bilayer of GaSe-type GaInS2 (S-Ga-In-S from the bottom) on PtSe2 in AbC AbbA stacking, registry given bottom first, anions in caps, strained to a shared lattice constant a
functional: rev-vdW-DF2
remark: not checked against measurements
potential step (top vacuum minus bottom vacuum): -225.3 mV
ω_shear (rigid layers): 18.6 cm⁻¹
ω_LBM (rigid layers): 24.0 cm⁻¹

6-layer stack of BN in Ab Ca Ab Bc Ca Ab stacking, sites labeled bottom to top, uppercase for anions and lowercase for cations
functional: HSE06-D3(BJ) on r2SCAN+rVV10 geometries
remark: not checked against measurements
potential step (top vacuum minus bottom vacuum): 355.0 mV
OOP 2D polarization (positive when pointing up): 3.143 pC/m